Q: What does HSEsol give for MgZnSiO4 (Pnma)?
A: The total magnetic moment per atom is 0.00 μ_B/atom.

Task: estimate the r²SCAN+rVV10 result for Y2Al2Si2As (R-3m).
Answer: total magnetic moment per atom 0.00 μ_B/atom

Task: estimate the r2SCAN result for Zr3Ta2Si3C (P63/mcm).
Answer: total magnetic moment per atom 0.00 μ_B/atom

Q: What does r2SCAN give for Hf2Ti2C3As (P63/mmc)?
A: The total magnetic moment per atom is 0.00 μ_B/atom.

Q: What does r2SCAN give for CoNi3P8 (R-3)?
A: The total magnetic moment per atom is 0.00 μ_B/atom.

Q: What does r2SCAN give for K2Nb5O9 (P4/mmm)?
A: The total magnetic moment per atom is 0.00 μ_B/atom.

Task: estimate the r2SCAN result for RbHf4Ta2N9 (P-1).
Answer: total magnetic moment per atom 0.00 μ_B/atom

Task: estimate the r²SCAN+U result for Ti9W2O24 (C222).
Answer: total magnetic moment per atom 0.00 μ_B/atom

Q: What does SCAN give for NaTaW3O12 (C2/c)?
A: The total magnetic moment per atom is 0.00 μ_B/atom.

Task: estimate the r2SCAN result for V3Ni (Pm-3n).
Answer: total magnetic moment per atom 0.00 μ_B/atom

Q: What does r2SCAN give for La10Os7Ir3Si10 (P-4m2)?
A: The total magnetic moment per atom is 0.00 μ_B/atom.

Task: estimate the r2SCAN result for SrSi4O9 (Pbcm).
Answer: total magnetic moment per atom 0.00 μ_B/atom

Task: estimate the r²SCAN+rVV10 result for LiZnAsS4 (I-4).
Answer: total magnetic moment per atom 0.00 μ_B/atom

Q: What does r²SCAN+rVV10 give for orthorhombic LaInO3 (Pnma)?
A: The total magnetic moment per atom is 0.00 μ_B/atom.

Q: What does r²SCAN+rVV10 give for LiMgCdAlTe4 (I-4)?
A: The total magnetic moment per atom is 0.00 μ_B/atom.

Q: What does r²SCAN+U give for Na3WO5 (P21/c) (remark: the magnetic order is undecided)?
A: The total magnetic moment per atom is 0.11 μ_B/atom.